We ran GGA-PBEsol on TaWMo2N4 (space group P-3m1) (at 12 GPa) and found that its average DOS within approximately ±0.2 eV of the Fermi level is 0.318 states/eV per atom.

We ran HSE06 hybrid DFT on SnTa3 (space group Pm-3n, no. 223) (biaxially strained by -2.4% in the (001) plane) and found that its average DOS within approximately ±0.2 eV of the Fermi level is 0.751 states/eV per atom, its ΔE vs. the undeformed cell is 28.22 meV atom⁻¹ and its mean biaxial stress (tension positive) is -10.13 GPa.

When NiPdSi2Zr (space group I-4m2, no. 119) is calculated with WC, the average DOS within approximately ±0.2 eV of the Fermi level is 0.597 states/eV per atom.

When Fe2Pd3Au (space group P4/mmm) is calculated with DFT-LDA, the average DOS within approximately ±0.2 eV of the Fermi level is 0.673 states/eV per atom, the spin polarisation near the Fermi level is -50.84 % and the highest spin magnetic moment among all atomic sites is 2.773 μB.

We ran GGA-PBEsol on MgPbYZn2 (space group I-4m2, no. 119) and found that its average DOS within approximately ±0.2 eV of the Fermi level is 0.248 states/eV per atom.

When AgF6Se (space group Fm-3m, no. 225) is calculated with LDA+SOC, the average DOS within approximately ±0.2 eV of the Fermi level is 0.152 states/eV per atom.

When Hf2Si2TeSe (space group P4mm) is calculated with r²SCAN-L, the average DOS within approximately ±0.2 eV of the Fermi level is 0.180 states/eV per atom.

We ran r2SCAN meta-GGA on CuTa (space group Pnma, no. 62) and found that its average DOS within approximately ±0.2 eV of the Fermi level is 0.614 states/eV per atom.

We ran GGA-PBEsol on Ir5Tl (space group Cmmm, no. 65) and found that its average DOS within approximately ±0.2 eV of the Fermi level is 1.099 states/eV per atom, its Hill shear modulus is 117.9 GPa, its E_VRH is 311.4 GPa, its isotropic Poisson ratio (VRH) is 0.321, its longitudinal wave speed cL in a polycrystal is 4.585 km/s and its transverse elastic wave velocity in the polycrystal is 2.357 km/s.

We ran OFR2 on Mo3Nb5 (space group P4/mmm, no. 123) (biaxially strained by +2% in the (100) plane) and found that its average DOS within approximately ±0.2 eV of the Fermi level is 0.863 states/eV per atom.

We ran LDA (VWN) on NbTaV (space group P3m1, no. 156) and found that its average DOS within approximately ±0.2 eV of the Fermi level is 1.552 states/eV per atom and its mean Fermi velocity ⟨vF⟩ is 3.009 10⁵ m/s.

When MoP (space group Cmcm) is calculated with r²SCAN+SOC, the average DOS within approximately ±0.2 eV of the Fermi level is 0.565 states/eV per atom and the mean Fermi velocity ⟨vF⟩ is 5.224 10⁵ m/s.

When hcp Zr (+3% shear deformation between [11-20] and [0001]) is calculated with GGA-PBEsol, the average DOS within approximately ±0.2 eV of the Fermi level is 1.104 states/eV per atom, the mean Fermi velocity ⟨vF⟩ is 2.954 10⁵ m/s, the orientationally averaged unscreened plasma frequency is 4.124 eV, the orientation-averaged ρλ product is 12.65 10⁻¹⁶ Ω m², the ΔE vs. the undeformed cell is 1.133 meV atom⁻¹ and the τ_shear is 0.607 GPa.

We ran WC on GaNi3 (space group Pm-3m, no. 221) and found that its average DOS within approximately ±0.2 eV of the Fermi level is 1.084 states/eV per atom, its mean Fermi velocity ⟨vF⟩ is 2.170 10⁵ m/s, its spin polarisation near the Fermi level is -22.50 % and its highest spin magnetic moment among all atomic sites is 0.186 μB.

When CuInSb (space group F-43m, no. 216) (keeping the AgCuSb lattice) is calculated with r2SCAN meta-GGA (remark: doubtful), the average DOS within approximately ±0.2 eV of the Fermi level is 0.351 states/eV per atom and the mean Fermi velocity ⟨vF⟩ is 10.85 10⁵ m/s.

We ran optB86b-vdW on TaRhCoZn (space group I-4m2) (at 20 GPa) and found that its average DOS within approximately ±0.2 eV of the Fermi level is 0.354 states/eV per atom and its mean Fermi velocity ⟨vF⟩ is 5.427 10⁵ m/s.